DFT results

- UAl₂O₆ [C2/m]: DFT (r2SCAN) ΔEf -3.25 eV/atom
- SrEuCN₂I₂ [Cm]: DFT (r2SCAN) hole mass along the b-axis 47 mₑ
- Y2PdZn3 [Pmm2]: DFT (r2SCAN) (remark: metallic, and in good metals electrons carry most of the heat) K/G 2.56, longitudinal elastic wave velocity (vl) 4.28 km s⁻¹, transverse sound velocity 2.17 km s⁻¹, Debye velocity 2.43 km s⁻¹, Debye temperature θD 266 K, minimum lattice contribution to the thermal conductivity 0.65 W/(m K)
- Ta3Co [Pm-3n]: DFT (r2SCAN) ΔEf -0.04 eV/atom
- BaGa2O3S [Imm2]: r2SCAN shifted to the HSE06 gap refractive index for 589 nm light polarised parallel to the a-axis 1.94, index of refraction for b-polarized light (589 nm) 1.99, refractive index along the c axis at 589 nm 1.96
- ordered Hf₀.₅Zr₀.₅Fe [Fm-3m]: DFT (r2SCAN) number of electrons in occupied 5d states per Hf atom 3.1, centroid of the occupied Hf 5d PDOS (EF = 0) -2.16 eV, number of electrons in occupied 4d states per Zr atom 3.2, centroid of the occupied Zr 4d PDOS (EF = 0) -2.21 eV, number of electrons in occupied 3d states per Fe atom 6.9, centroid of the occupied Fe 3d PDOS (EF = 0) -1.51 eV
- AmCs₂O₂F₄ [C2/m]: DFT (r2SCAN) absolute difference between majority- and minority-spin VBM energies 0.58 eV, spin splitting between the conduction band edges 0.91 eV
- Bi₂In₅Ca [Pbam]: r2SCAN+rVV10 Bi quadrupolar coupling magnitude 294 MHz, highest pure quadrupole resonance frequency of bismuth 48.9 MHz
- AlPdCoSc [F-43m]: DFT (r2SCAN) computed electronic band gap 0.00 eV
- IrTl₂F₆ [P-3m1]: r2SCAN shifted to the HSE06 gap computed optical absorption onset relative to Eg 0.09 eV, direct optical absorption onset E_onset at 10 μm⁻¹ 5.51 eV, direct-transition absorption coefficient α(589 nm) 4.7 per μm, maximum theoretical PV efficiency for a 0.5-micrometer-thick absorber (direct absorption only) 6.0 %
- Pd₆MnNb [P4/mmm]: DFT (r2SCAN) number of electrons in occupied 4d states per Nb atom 3.9, centroid of the occupied Nb 4d PDOS (EF = 0) -3.24 eV, number of electrons in occupied 3d states per Mn atom 5.4, centroid of the occupied Mn 3d PDOS (EF = 0) -3.02 eV, number of electrons in occupied 4d states per Pd atom 9.3, centroid of the occupied Pd 4d PDOS (EF = 0) -3.00 eV
- IrLaF₆ [Fm-3m]: DFT (r2SCAN) slope of Eg versus pressure 39.2 meV/GPa, computed derivative of the band gap with respect to ln V -3.32 eV, computed direct band gap deformation potential ∂Eg,dir/∂ln V -3.36 eV, bulk modulus (K) 84.7 GPa
- CuRaSi₂O₆ [I4/mmm]: r2SCAN+U minimum Si–O interatomic distance 1.61 Å, minimum Cu–O interatomic distance 1.94 Å, minimum Ra–O interatomic distance 2.97 Å
- IrNiLaO₆ [P312]: hybrid DFT (HSE06) highest Ir on-site moment magnitude within atom-centered spheres 1.17 μB, highest Ni on-site moment magnitude within atom-centered spheres 0.92 μB, highest O on-site moment magnitude within atom-centered spheres 0.22 μB
- Mg4PdSn2 [Cmmm]: DFT (r2SCAN) density of states at the Fermi level 0.31 per eV per atom
- C₁₃H₁₂AlCl₃N₂ [P-1]: r2SCAN+rVV10 atomic volume 11.6 Å^3/atom
- WPuO₆ [R-3]: DFT (r2SCAN) minimum W–O interatomic distance 1.91 Å, minimum Pu–O interatomic distance 2.06 Å
- TiNbZnIn [Pmmm]: DFT (r2SCAN) CIELAB lightness 76, CIELAB a* (+ red, − green) -1, CIELAB b* 2, CIELAB chroma C* 2
- Zn₂RuCa₂ [Immm]: DFT (r2SCAN) ρλ figure of merit along the worst transport axis 33.0 ×10⁻¹⁶ Ω m²
- C2H6N2O [P21/c]: r2SCAN+rVV10 electric field gradient Vzz at O -12.0 ×10²¹ V/m², EFG asymmetry parameter η at the O site 0.97, O quadrupolar coupling magnitude 7.46 MHz, highest pure quadrupole resonance frequency of oxygen 1.98 MHz
- PuRbO₃Cl [P2₁/m]: DFT (r2SCAN) total magnetic moment per atom 0.00 μB per atom
- Na₂S₂O₈ (sodium peroxodisulfate) [P-1]: DFT (r2SCAN) hole mass 3° off the a-axis 5.1 mₑ, hole effective mass at 5° from the normal to the ac plane 29 mₑ
- Pt₂B [Fddd]: DFT (r2SCAN) CIELAB lightness 80, CIELAB a* (+ red, − green) 1, CIELAB b* 8, CIELAB chroma C* 8
- Pt₂Ni₇Co₂ [C2/m]: DFT (r2SCAN) D(EF) with spin-orbit interaction 1.07 per eV per atom, atomization energy per atom with SOC 4.72 eV/atom
- Co₂Zr₂Mg [P4/mbm]: DFT (r2SCAN) (remark: With all its spins parallel, the crystal lies 36 meV per spin above this order in r2SCAN, which is far more than in the model. So its spins don't follow the model, and none of these values can be relied on) antiferromagnetic ordering temperature 309 K, mean-field transition temperature TMF 393 K, paramagnetic Curie temperature θp 348 K, magnon bandwidth 222 meV, fastest spin-wave speed 22 km s⁻¹, lowest spin-wave speed c_min 14 km s⁻¹
- BiEu₃O₇ [P-1]: r2SCAN shifted to the HSE06 gap computed optical absorption onset relative to Eg 0.04 eV, direct optical absorption onset E_onset at 10 μm⁻¹ 2.64 eV, direct-transition absorption coefficient α(589 nm) 0.00 per μm, maximum theoretical PV efficiency for a 0.5-micrometer-thick absorber (direct absorption only) 10.8 %
- CrSc₂Cs₃Te₆ [C2/m]: r2SCAN+rVV10 DOS effective mass md* of the conduction band 1.3 mₑ, CB effective density of states at 300 K 3.7e+19 per cm³, gap to the next-higher conduction band in the same spin channel 0.10 eV, ΔE from CBM to opposite-spin CBM 0.29 eV, hole effective mass mp* 0.48 mₑ, valence band DOS mass 0.61 mₑ
- TaHfC [Pnma]: DFT (r2SCAN) (remark: metallic, and in good metals electrons carry most of the heat) K/G 1.60, longitudinal elastic wave velocity (vl) 5.32 km s⁻¹, transverse sound velocity 3.11 km s⁻¹, Debye velocity 3.45 km s⁻¹, Debye temperature θD 417 K, minimum lattice contribution to the thermal conductivity 1.1 W/(m K)
- PbK₃S₃ [C2/m]: r2SCAN+rVV10 barycentre of the filled part of the S 3p band referenced to the valence band edge Ev -1.50 eV
- C₂₁H₁₅ClO [Cc]: r2SCAN+rVV10 Cl quadrupolar coupling magnitude 67.9 MHz, highest pure quadrupole resonance frequency of chlorine 34.0 MHz
- RbMnO₄ (rubidium permanganate) [Pnma]: hybrid DFT (HSE06) computed min. direct gap 3.38 eV, computed band gap with SOC 3.35 eV
- CoBaLi₂O₄ [I-42m]: r2SCAN+U hole effective mass in the ab plane 2.7 mₑ, hole effective mass along c 3.8 mₑ